Calculated properties

Within a collision-limit estimate on PBE0-D3(BJ), the gas-phase reaction InCl2(NCO) → InCl2 + NCO (remark: not checked against measurements) is found to have a log10 of the upper-bound first-order rate constant (s⁻¹) in the high-pressure limit at 200 °C of -18.4, a log10 of the upper-bound first-order rate constant (s⁻¹) in the high-pressure limit at 300 °C of -12.0 and a log10 of the upper-bound first-order rate constant (s⁻¹) in the high-pressure limit at 400 °C of -7.5.
the gas-phase reaction BMe3(NHMe2) → BMe3 + HNMe2 was studied in a collision-limit estimate on ωB97M-V//PBE0-D3(BJ) (remark: not checked against measurements; at the collision or kT/h limit), where its log10 of the upper-bound first-order rate constant (s⁻¹) in the high-pressure limit at 400 °C equals 13.1.